DFT results

With r2SCAN, we obtain for Tl2Te3O7 in No. 2 a Te 5p electron count per atom (filled states) of 1.9, a centroid of the occupied Te 5p PDOS (E_VBM = 0) of -4.32 eV, an O 2p electron count per atom (filled states) of 5.0 and a centroid of the occupied O 2p PDOS (E_VBM = 0) of -2.75 eV.
Calculations on defect chalcopyrite manganese gallium selenide with r2SCAN yield a ⟨q_Bader⟩(Mn) of 1.13 e, a ⟨q_Bader⟩(Ga) of 1.08 e and a ⟨q_Bader⟩(Se) of -0.82 e.